Computed values

interstitial O near the interface of amorphous Al2O3 on amorphous In3GaZn2O8, 0.3 Å into the amorphous Al2O3 from interface 1, bonded to 3 Al at charge 0, bonded to 3 Al + 1 In at charge -2 by HISS (remark: one site in one model; the defect moves or rebonds away from this site; the same calculation in HSE06 missed its lab check) → transition level above valence band of amorphous In3GaZn2O8 (0/-2) 2.61 eV